First-principles data

An ordered monolayer of the thiol C6H6S (R-SH → RS* + ½ H2, R = phenyl) on unmodified rhodium (111) (packing density 3.22 molecules/nm², 1 per supercell) was studied in rev-vdW-DF2 (remark: this kind of calculation missed its lab check), where its adlayer thickness from the outermost atom of the uncoated surface to that of the adsorbates, disregarding hydrogen equals 4.0 Å. Ti on Hf's site next to interstitial H in HfO2 (Pca21) (charge -2, spin 1/2, about C1 symmetry) was studied in HSE06 (remark: the electron may be partly the host's own), where its total net spin on hydrogen atoms equals 0.01 electrons, its total net spin on hafnium atoms equals 0.01 electrons, its total net spin on oxygen atoms equals 0.06 electrons and its total net spin on titanium atoms equals 0.92 electrons. Within r2SCAN, an In atom (bonded to 5 O and 1 H; to 6 O without the defect; 2.00 Å from the defect) at an O vacancy with one H 4.6 Å away (charge -1; as H on metal; the missing O was bonded to 3 In and 1 Zn; the metals nearest to the vacant site are In at 1.7 Å, In at 2.3 Å, In at 2.5 Å, In at 2.5 Å and Zn at 3.5 Å) in a-In-Zn-O (cation ratio In:Zn = 1:1) (remark: such values missed their lab check, which had only other elements; a learned potential made the glass; it may ionize in a larger cell; metals trap two of the electrons, and in HSE06 such forms are almost never as stable as charge +1) is found to have a QCC C_Q for In-115 of 124 MHz and an asymmetry parameter η of the electric field gradient tensor of 0.38. gaseous RhH(CH2CHCH2)(GeH3)(CO)2 was studied in ωB97X-D3(BJ) (remark: a species has a lower, rearranged form), where its total dipole moment equals 2.97 D. The F_O–Li_Zn center in InGaZnO4 (P2/m) (ordered cation arrangement, at the O site with 3 In and 1 Zn nearest neighbours, mean distance 2.12 Å, net magnetization 1 μB in charge state +1 and 0 μB in charge state 0, metastable structure in charge state +1) was studied in DD-r2SCAN (remark: from an extrapolated curve; such barriers missed their lab check, and real ones can be far lower), where its Marcus barrier for conduction-band electron capture by the +1 charge state equals 0.88 eV, its hole capture barrier Eb (classical, CCD, initial charge state q = 0) equals 0.01 eV and its hole capture barrier from Marcus theory (initial charge state 0) equals 0.03 eV. The Li_Zn–Mg_Zn center in zincite (ZnO) (charge 0, spin 1/2, about Cs symmetry, nucleus: O with 3 Zn at 2.01 to 2.02 Å, with the most spin) was studied in DD-PBE0 on HSE06 geometries, where its isotropic ¹⁷O HFCC equals -43.9 MHz, its ¹⁷O anisotropic HFCC A_aniso (A∥ = A_iso + 2A_aniso) equals -108 MHz, its ¹⁷O NQCC equals -11.4 MHz and its local spin population from Voronoi analysis equals 0.718 electrons. The Mo_In–V_In center in bixbyite In2O3 (Ia-3) (charge +1, spin 1/2, on the In site with 6 O at a mean 2.18 Å and the In site with 6 O at a mean 2.19 Å, about C1 symmetry, nucleus: In with 6 O at 2.13 to 2.22 Å, 4.16 Å from the atom with the most spin) was studied in HSE06 (remark: this charge is never the stable one), where its CQ(¹¹⁵In) equals 166 MHz, its ηQ equals 0.50, its local spin population from Voronoi analysis equals 0.000 electrons, its site-projected net spin of s character (PAW sphere) equals -0.001 electrons and its d-orbital spin population in the atom's PAW sphere equals 0.001 electrons. A Hf_Si center in Si2CN4 (Aea2) was studied in r2SCAN, where its shortest Hf–N separation, defect charge 0 equals 2.00 Å, its hafnium displacement from the lattice site in the 0 charge state equals 0.28 Å, its shortest Hf–N separation, defect charge -2 equals 1.98 Å and its hafnium displacement from the lattice site in the -2 charge state equals 0.49 Å. an isolated slab with 8 metal-atom layers built from bulk ferroelectric Pca21 ZrO2 in the (101) orientation (P ∥ c, 3 × (O → NH) per face, 37 Å² cell) was studied in LDA on r2SCAN+rVV10 geometries (remark: not checked against measurements; includes the effect of the field from its faces' net charge; the bare film is only metastable; it may have no barrier to the lower form; only metastable), where its E_sub per O replaced by NH (referenced to the clean slab, NH3 consumed, H2O formed, negative if favored) equals 0.912 eV. The band of the Si-O stretch of O bonded to Mo and Si (mixed with the Mo-O stretch of O bonded to Mo and Si; one mode per cell) at the reacting site after the step O-Mo(NMe2)3* → O-MoH(NMe2)2* + MeN=CH2 (earlier: Mo(NMe2)4 binds at O-H and loses NMe2 as HNMe2) on α-cristobalite SiO2(101) with 4.9 single silanols per nm² (1.6 nm² cell) was studied in r2SCAN+rVV10 (remark: the product may have lower forms), where its mean internuclear distance r of the bonds taking part in the stretch equals 1.610 Å, its Cartesian IFC between the bonded atoms in the bond direction equals 24.6 eV/Å² and its contrib. of named motion to band equals 68 %. Within r2SCAN ΔSCF on r2SCAN+rVV10 geometries, a C atom (in C3H9Si; bonded to 3 H and Si) of the adsorbed product of the step SiHMe3 → SiMe3* + H* on bare Ta(110) (coverage 0.81 per nm²) (remark: not checked against measurements; the product may have lower forms) is found to have a core-level C 1s binding-energy shift (relative to C bonded to 3 H and Si in gaseous SiHMe3, after adding the adsorbate-free surface's work function) of -1.21 eV, an initial-state part of the C 1s shift (relative to C bonded to 3 H and Si in gaseous SiHMe3, after adding the adsorbate-free surface's work function) of 1.11 eV and a final-state (screening) part of the C 1s shift (relative to C bonded to 3 H and Si in gaseous SiHMe3, after adding the adsorbate-free surface's work function) of -2.32 eV. NH2 adsorbed on Ge(111)-(1×1)-H with monolayer H termination of the top Ge atoms (coverage 0.80 per nm², reacted: NH3 (with H from the surface, unbound)) was studied in r2SCAN+rVV10 (remark: not checked against measurements; other products may be lower), where its E_ads for reactive adsorption from the gas phase (negative if exothermic) equals -1.85 eV. Within rev-vdW-DF2, the band of the twist of NH2 bonded to Hf and Si (the highest in wavenumber of 3 such; one mode per cell) at the reacting site after the step N-H* + HfBr4 → N-HfBr3* + HBr on β-Si3N4(0001) functionalized with NH2 at 6.0/nm² and NH at 6.0/nm² (cell area 1.5 nm²) (remark: not checked against measurements; the product may have lower forms) is found to have an infrared band strength per cell for out-of-plane polarisation of 4.2 km/mol. the transition state of the gas-phase silylation IrCl3 + SiHCl3 → Ir(SiCl3)Cl2 + HCl (triplet path) was studied in ωB97X-D3(BJ), where its length of the forming H–Cl bond equals 1.70 Å and its Mayer bond order (MBO) of the H–Cl bond being formed equals 0.35. The removal of one surface atom as AgO(g) on O adsorbed on clean Ag(100), coverage 18.1 nm⁻² (1.33 nm² surface cell) was studied in RPBE//r2SCAN+rVV10 (remark: not checked against measurements; a rebuilt layer, which a real surface needn't reach; an upper bound; the slab may be too thin), where its ΔE_removal at the most favorable site found, with any ligands drawn from the surface equals 2.02 eV. Within HSE06, a Si atom (bonded to 1 H at 1.81 Å and 3 C at 1.84 to 1.86 Å; bonded to the added H; 5.9 Å into the 4H-SiC from the interface at the Si face (0001) of 4H-SiC) at interstitial H (charge +1; 4.5 Å into the 4H-SiC from the interface at the Si face (0001) of 4H-SiC) in a stack of SiO2 on the polar planes of SiC (4H polytype, model 3) (remark: one small model of the interface) is found to have a silicon partial atomic charge (IAO scheme, ground state) of 1.10 e. wurtzite GaN co-doped with Sr (12.5% of cation sites) and Zr (12.5% of cation sites) (no applied stress, one quasirandom Ga36Sr6Zr6N48 supercell, lowest-energy route found for polarity inversion of 48 f.u., path unconstrained) was studied in LDA (remark: not checked against measurements), where its transition-state energy for polarization switching, relative to the initial polar state equals 68.6 meV per formula unit. a •Al≡N3 dangling bond with an added Cl, near the interface of Si3N4 on polar-face Al0.25Ga0.75N (0.7 Å inside Al0.25Ga0.75N from interface 1, where its (0001) metal face meets Si3N4) was studied in HSE06 (remark: one site in one model), where its M_tot (spin) for charge state 0 equals 0.00 μ_B, its shortest bond distance from the Cl atom, to a neighbouring Al, charge state 0 equals 2.128 Å and its IAO atomic charge of Cl for the defect in charge state 0 equals -0.25 e. V_O defect in amorphous In-Ga-Zn oxide, In/Ga/Zn = 1/1/4 (sample-averaged value) was studied in HISS + transition-state theory with r2SCAN prefactors (remark: a learned potential made the glass; not checked against measurements), where its log D (base 10, D in cm²/s) for the +2 charge state at 100 °C equals -24.5. A Hg_Ti center in antiferrodistortive SrTiO3 (charge state -1, total spin 1/2, approximate point group C1) was studied in PBEsol on HSE06 geometries (remark: this charge is never the stable one; some of the distortion may be the host's own), where its total net spin on mercury atoms equals 0.24 electrons, its total net spin on oxygen atoms equals 0.71 electrons, its total net spin on strontium atoms equals -0.01 electrons and its total net spin on titanium atoms equals 0.06 electrons. Within rev-vdW-DF2, adsorbed MoO2I2 on Mo(321) with preadsorbed NH at 12.6 per nm² (surface cell area 1.11 nm²) (remark: this method missed its lab check on clean surfaces; it may split as it lands; the clean surface was searched harder than the layer) is found to have an adsorption energy penalty vs. the clean surface (positive = weaker binding) of 3.00 eV. Within rev-vdW-DF2, diffusion of the interstitial H along the coincidence interface of C54 TiSi2(001) with two sheets of graphene (matched at 1:4 surface cells, rotated by 0.1°, graphene strained by -2.8% and -3.4%, with a the shortest axis and c the longest) (remark: the same calculation in r2SCAN missed its lab check; an idealized interface) is found to have a segregation energy referenced to the identical defect in bulk TiSi2 (negative values favor segregation) of -0.68 eV. Within r2SCAN, S at the coincidence interface of Ir(111) with Ta-terminated WC-type TaN(0001) (one solute atom per 1.02 nm², matched at 16:13 surface cells, rotated by 13.9°, TaN strained by 2.7% and 2.7%) (remark: not checked against measurements; an idealized interface, with no sites tried inside the TaN) is found to have a segregation energy at the most stable site, relative to a substitutional site in bulk Ir (negative = favorable segregation) of -1.31 eV. the gas-phase proton-transfer reaction SiH2I2 + PH3 → PH2SiHI2 + H2 was studied in ωB97X-D3(BJ), where its entropy of reaction at 298 K and 1 bar equals -25.7 J/(mol K) and its ZPE contribution to the enthalpy of reaction equals -10.6 kJ mol⁻¹. a •N≡Ga3 dangling bond with an added F, near the interface of SiO2 on polar-face GaN (1.1 Å deep in GaN, interface 2, N-face (000-1) GaN/SiO2) was studied in HSE06 (remark: one site in one model), where its M_tot (spin) for charge state +1 equals 1 μ_B, its shortest bond distance from the F atom, to a neighbouring N, charge state +1 equals 1.435 Å, its IAO atomic charge of F for the defect in charge state +1 equals -0.18 e and its max. Hirshfeld spin per atom (O, q = +1) equals 0.78 μ_B. Within r2SCAN, Nb segregant at the O-terminated Rh(111)/SiO2(0001) coincidence interface (SiO2 as α-quartz) (Rh-site substitutional solute 1.0 Å off the interface plane, 1 solute per 0.81 nm², 13:4 surface-cell ratio, 13.9° in-plane rotation, SiO2 under -1.5% and -1.5% strain) (remark: not checked against measurements; an idealized interface, with no sites tried inside the SiO2; may depend strongly on the coverage) is found to have an impurity segregation energy with respect to the substitutional position in bulk Rh (negative = attractive) of -1.17 eV. a perovskite BaZrO3 supercell of 8 formula units with 1 Ba replaced by Bi and another 1 by Na (most stable configuration found, stress-free, Pm symmetry) was studied in LDA (remark: not checked against measurements), where its calculated energy gap equals 3.34 eV. A C atom (bonded to O and 2 C) of intact adsorbed hexafluoroacetylacetone (enol) on clean (111) surface of Cu2O (adsorbed at a surface density of 0.81 × 10¹⁴ per cm²) was studied in PBEsol ΔSCF on r2SCAN+rVV10 geometries (remark: its lab check passed, but had no case like this; another termination may be more stable; the surface is metastable, as it has a lower form; includes a rearrangement of the slab; at best metastable, as a reacted form is lower; less sure, as electrons probably drifted into a level that the hole pulls down), where its C 1s core ionization energy (relative to the vacuum level of the surface with no adsorbate, calibrated using one experimental peak) equals 291.45 eV. Within r2SCAN+rVV10, perovskite-type CaTiO3 containing 2 K on Ca sites and 2 Ta on Ti sites per 8 formula units (Cc structure, single quasi-random supercell, no applied stress, pseudo-cubic axes a, b, c from shortest to longest) (remark: not checked against measurements; the perovskite cell's tilts and polarity may come from its cation order) is found to have a greatest deviation of any interaxial angle from 90° of 0.1 deg. An O atom (bonded to 1 In and 2 Ga; 3.02 Å from the defect) at an O vacancy with one H 2.9 Å away (charge -1; as H on metal; the missing O was bonded to 2 In, 1 Ga and 1 Zn; the metals nearest to the vacant site are In at 1.4 Å, Ga at 1.7 Å, In at 2.5 Å, Zn at 2.5 Å and In at 3.6 Å) in amorphous In-Ga-Zn oxide (In:Ga:Zn = 3:1:1) was studied in LAK on r2SCAN geometries (remark: such values missed their lab check; a learned potential made the glass; metals trap two of the electrons, and in HSE06 such forms are almost never as stable as charge +1), where its oxygen-17 quadrupolar coupling C_Q equals 4.64 MHz. Within harmonic transition-state theory on rev-vdW-DF2, Ru(C2H5)F4* → RuF4* + C2H5* on Al/Ru-terminated RuAl(110) (remark: this method missed its lab check on barriers; only an estimate, as no saddle converged) is found to have a log10(k1/s⁻¹), forward step, T = 200 °C of -0.5, a log10(k1/s⁻¹), forward step, T = 300 °C of 1.9, a log10(k1/s⁻¹), forward step, T = 400 °C of 3.6 and a base-10 logarithm of the per-site reverse rate constant in s⁻¹ at 300 °C and unit coverages of -1.5. an excess nitrogen atom in a-Ta50C25N25 (ensemble average over cells, no zero-point contribution) was studied in r2SCAN (remark: not checked against measurements; a cell of the glass isn't fully settled; the settled glass's own saddles weren't calculated, which makes the barrier unsure; leaves out a cell with no converged saddle; exchange with the host's own atoms wasn't searched, and may be easier; for H in metallic glasses such barriers are mostly above the measured ones; a learned potential made the glass), where its activation energy for permeation per atom relative to N2 gas equals 1.43 eV.